DFT results

bilayer of GaSe-type GaInS2 (S-Ga-In-S from the bottom) on PtSe2 in AbC BccB stacking, stacking sequence read from the bottom up, capital letters denote anions, lattice-matched by strain
functional: HSE06-D3(BJ) on r2SCAN+rVV10 geometries
remark: not checked against measurements
electrostatic potential step (vacuum above minus below): -401.8 mV

AbA BcB-stacked Janus bilayer WSSe (S-W-Se/Se-W-S), P = 4 GPa along the layer normal, ABC notation starting at the bottom, uppercase for anion sites
functional: optB86b-vdW
remark: not checked against measurements
electrostatic potential step (vacuum above minus below): -78.0 mV
interlayer shear mode of rigid layers: 24.2 cm-1
interlayer breathing mode of rigid layers: 42.8 cm-1
splitting of the top two valence bands at K: 105 meV
mean electrostatic potential at the upper layer's atoms minus the lower's: -74.0 mV

a bilayer of GaSe-type Ga2SSe (S-Ga-Ga-Se from the bottom) on SnS2 in AbC AbbA stacking, sites lettered from the bottom, anions in capitals, strained to a common lattice
functional: optB86b-vdW
remark: not checked against measurements
electrostatic potential step (vacuum above minus below): 312.5 mV
interlayer shear mode of rigid layers: 18.2 cm-1
interlayer breathing mode of rigid layers: 29.5 cm-1

bilayer of boron phosphide on MoSSe (S-Mo-Se from the bottom) midway between AbA Bc and AbA Ca stacking, stacking sequence read from the bottom up, capital letters denote anions, lattice-matched by strain
functional: HSE06-D3(BJ) on r2SCAN+rVV10 geometries
remark: not checked against measurements
electrostatic potential step (vacuum above minus below): 897.4 mV

SnSSe on PtSe2 with the S plane at the interface (S-Sn-Se upward), AbC AbC stacking, stacking sequence read from the bottom up, capital letters denote anions, lattice-matched by strain
functional: rev-vdW-DF2
remark: not checked against measurements
electrostatic potential step (vacuum above minus below): 271.0 mV
interlayer shear mode of rigid layers: 22.7 cm-1
interlayer breathing mode of rigid layers: 26.0 cm-1

bilayer of α-In2Se3-type Al2Se3 (fourfold side down) in AbBcA AcCbA stacking, stacking written from the bottom layer up, anion sites capitalized
functional: rev-vdW-DF2
remark: not checked against measurements; rough, as the gap is nearly or fully closed
electrostatic potential step (vacuum above minus below): -3297.1 mV

a bilayer of GaSe-type Ga2SSe (Se-Ga-Ga-S from the bottom) on PtSe2 in AbC BccB stacking, sites lettered from the bottom, anions in capitals, strained to a common lattice
functional: HSE06-D3(BJ) on r2SCAN+rVV10 geometries
remark: not checked against measurements
electrostatic potential step (vacuum above minus below): -128.8 mV

an antiparallel bilayer of CdI2-type ZnBr2 on SnSe2 in AbC BaC stacking, sites lettered from the bottom, anions in capitals, strained to a common lattice
functional: rev-vdW-DF2
remark: not checked against measurements
electrostatic potential step (vacuum above minus below): 99.3 mV
interlayer shear mode of rigid layers: 14.0 cm-1
interlayer breathing mode of rigid layers: 27.0 cm-1

bilayer of GaSe-type Ga2SeTe (Se-Ga-Ga-Te from the bottom) on ZrSe2 in AbC AbbA stacking, stacking sequence read from the bottom up, capital letters denote anions, lattice-matched by strain
functional: rev-vdW-DF2
remark: not checked against measurements; rough, as the gap is nearly or fully closed
electrostatic potential step (vacuum above minus below): 396.1 mV
interlayer shear mode of rigid layers: 16.5 cm-1
interlayer breathing mode of rigid layers: 28.3 cm-1

PtSSe on HfS2 with the S plane at the interface (S-Pt-Se upward), midway between AbC AcB and AbC BaC stacking, stacking sequence read from the bottom up, capital letters denote anions, lattice-matched by strain
functional: HSE06-D3(BJ) on r2SCAN+rVV10 geometries
remark: not checked against measurements
electrostatic potential step (vacuum above minus below): 696.9 mV